- hydroxylated α-cristobalite SiO2(101) (single silanols, 4.9 OH/nm²), band of the Si-O stretch of OH bonded to Si (mixed with the bend of OH bonded to Si; motion of the slab's own bonds; the higher in wavenumber of 2 such; one mode per cell) at the reacting site after the step O-Hf(C5H5)(NMe2)2* → O-HfH(C5H5)(NMe2)* + MeN=CH2 (earlier: HfCp(NMe2)3 binds at O-H and loses NMe2 as HNMe2), simulation cell of 1.6 nm²: PBEsol (remark: not checked against measurements; the product may have lower forms) surface-normal component of the infrared intensity per cell 2.9 km/mol